Computed values

At the PW6B95-D3(BJ)//ωB97X-D3(BJ) level, the gas-phase protolysis Al(CH3)3 + HI → Al(CH3)2I + CH4 (remark: the same calculation in ωB97M-V missed its lab check on activation energies) shows a Δ‡H at 298 K (singlet PES, referenced to separated reactants) of -3.6 kJ/mol.
According to HSE06 on r2SCAN+rVV10 geometries, a free-standing (111) slab of monoclinic (P21/c) Hf0.5Zr0.5O2 with 2 cation layers (layered Hf/Zr ordering, 4 adsorbed H2O per face, 49 Å² surface cell) (remark: this method missed its lab check; sensitive to the arrangement of H; the k-mesh can miss a band edge) has an ionization energy from the bulk VBM at the surface with the higher vacuum level of 7.23 eV and a bulk-based ionization potential (IP) of the surface with lower E_vac of 7.07 eV.
At the ωB97X-D3(BJ) level, the gas-phase reaction Zr(N(CH3)2)4 + SiH3NHSiH3 → Zr(N(SiH3)2)(N(CH3)2)3 + HN(CH3)2 (second reactant: a molecular model of an imide bridge; surface modeled: silicon nitride) shows a distance between the Zr and N atoms of the reacting bond in the first reactant of 2.05 Å, a Mayer bond index for the Zr-N bond that reacts in the first reactant of 0.90, an atomic charge of Zr in the first reactant from Hirshfeld population analysis of 0.67 e, a r(H-N) for the reacting bond of reactant 2 of 1.01 Å and a H–N Mayer bond order in the second reactant (reacting bond) of 0.91.
According to PBE0-D3(BJ), the gas-phase reaction ZnMe(OMe) → ZnMe + OMe (remark: not checked against measurements) has a BDE at 298 K of 338.6 kJ/mol and an entropy of reaction at 298 K and 1 bar of 141 J/(mol K).
According to ωB97M-V without VV10//ωB97X-D3(BJ), gaseous Sc(NH2)2 (name: diamidoscandium) (remark: not checked against measurements) has a static isotropic electronic polarizability α_iso of 15.9 Å3.
At the ωB97M-V//PBE0-D3(BJ) level, the gas-phase reaction Sb(SiMe3)3 + H2O → Sb(SiMe3)2(OH) + SiHMe3 (remark: not checked against measurements) shows a ΔH_rxn at 298 K of 60.1 kJ/mol, a free energy change ΔG for the reaction at 298 K, 1 bar of 45 kJ/mol, a free energy change ΔG for the reaction at 500 K, 1 bar of 35 kJ/mol and a free energy change ΔG for the reaction at 700 K, 1 bar of 24 kJ/mol.
According to HSE06 on r2SCAN geometries, an O atom (bonded to 1 In and 2 Zn; 2.95 Å from the defect) at interstitial H (charge +1; as a hydroxyl; nearest metals In at 2.6 Å, In at 2.6 Å, In at 3.0 Å, Ga at 3.2 Å and In at 3.8 Å) in amorphous multicomponent oxide with In, Ga and Zn cations in a mole ratio of 3:1:1 (remark: such values missed their lab check; a learned potential made the glass; the sign means little, as η is near 1) has a ¹⁷O QCC (C_Q) of -4.10 MHz.
At the PBE0-D3(BJ) level, gaseous InMe2(NCO) shows a permanent electric dipole moment of 4.99 D, an orbital energy of the HOMO of -7.52 eV, a computed H-L gap of 6.16 eV, a zero-point vibrational correction of 220.5 kJ/mol, an absolute entropy at 298 K (standard state) of 412 J/(mol K) and a harmonic vibrational frequency of the most intense IR band of 2321 cm^-1.